| crystal | symmetry | system | theory | remark | result |
|---|---|---|---|---|---|
| CrPd5P | P4/mmm | - | MACE-MPA-0 (machine-learned potential) | without LO-TO splitting | ω_max(Γ) 279 cm-1 |
| C1 Pd3 Pu1 | Pm3̄m, cubic | - | PET-OMat-S (machine-learned potential) | - | formation enthalpy 0.0 eV/atom |
| Cu1 Ge2 Zr1 | P4/nmm, tetragonal | - | DFT (PBEsol) | - | DOS within ~0.2 eV of EF 0.422 states/eV per atom |
| In1 Mn1 Rh2 | P4/mmm, tetragonal | - | WC | - | DOS within ~0.2 eV of EF 0.587 states/eV per atom; mean Fermi velocity ⟨vF⟩ 2.953 10⁵ m/s; spin polarization near EF 46.82 %; maximum local spin moment 3.546 Bohr magnetons; magnetocrystalline anisotropy energy E_MCA (positive favors an easy axis) 0.025 meV/atom; Ku 0.269 MJ/m³ |
| Re1 Ru2 Sb1 | I4/mmm, tetragonal | - | DFT (PBEsol) | - | volume per atom 15 Å^3/atom |
| monochlorogermane | Cmc2₁, orthorhombic | -1% (001) biaxial strain | DFT-LDA | - | volume per atom 13 Å^3/atom |
| cesium tetrathioarsenate | I4̄3m, cubic | - | DFT (PBEsol) | doubtful | effective mass of electrons 0.62 m_e |
| trisilver phosphate | P4̄3m, cubic | - | HSE06 hybrid DFT | - | computed smallest valence-to-conduction band gap at the same k-point 2.891 eV |